Simulation summary

formula; space group; method; calculated direct band gap [eV]
CsLaPbF₆; P3; HSE06 hybrid DFT; 6.678